Computed values

## C2 Hf1 Ta1 [R-3m]
DFT (r2SCAN) results
formation energy per atom: -0.94 eV/atom

## Ba2 Bi1 Sb1 Sr2 Te1 [P2<sub>1</sub>2<sub>1</sub>2<sub>1</sub>]
r²SCAN+rVV10 results
formation energy per atom: -1.48 eV/atom

## B4 Cr2 H3 Li2 O12 [P1]
r²SCAN+U results
formation energy per atom: -2.19 eV/atom

## Fe2SeS2 [P-1]
r²SCAN+rVV10 results
formation energy per atom: -0.46 eV/atom

## ordered Sr<sub>0.4</sub>Ca<sub>0.6</sub>O [Immm]
DFT (r2SCAN) results
formation energy per atom: -3.09 eV/atom

## LaYMgO4 [P21/m]
DFT (r2SCAN) results
formation energy per atom: -3.50 eV/atom

## Cr3 S3 Sn1 [Cm]
DFT (r2SCAN) results
formation energy per atom: -0.63 eV/atom

## Ag1 Sb1 Te3 [R-3m]
r²SCAN+rVV10 results
formation energy per atom: -0.04 eV/atom